Simulation summary

r2SCAN+D3(BJ) gives an atomically thin sheet of USeO5 (space group P2_1/m, No. 11) (1L) a cleavage energy of 0.40 J/m².
PET-OMat-S (machine-learned potential) predicts that Pt2NiAgAl6 intermetallic (space group P3m1, No. 156) has a lowest optical phonon at the zone centre (negative if imaginary) of 67.36 cm⁻¹.
MACE-MPA-0 (machine-learned potential) predicts that TiMo8 intermetallic (space group C2/m, No. 12) has a bulk modulus of 292 GPa.
HSE06 predicts that the (100) facet of Mg2ZnS2Se (space group Cmc2_1, No. 36) (11.9 Å thick layer) has a theoretical band gap of 3.83 eV.
DD-r2SCANH predicts that an Ir-for-Si substitution in cubic perovskite SrSiO3 (12.5% Ir doping) has a net spin moment of the cell of 1 μB.
r2SCAN gives N substituting for O (next to 1 Cd, 3 Na and 2 Sn) in Na2CdSnO4 (space group P2/m) (1 in 16) a net spin moment of the cell of 1 μB and a largest spin moment on one atom of 0.639 μB.
r2SCAN+D3(BJ)-ATM+SOC gives the (100) facet of SrB2C2 (space group P4/mbm, No. 127) (5.4 Å thick layer) an electron affinity of 2.58 eV.
SCAN+rVV10 gives a neutral Ir-on-Zn antisite in Ir7Zn (space group Fm-3m) (32-atom cell, Ir-rich) (remark: doubtful: it includes the strain energy of another functional's geometry) a defect formation energy of 0.31 eV.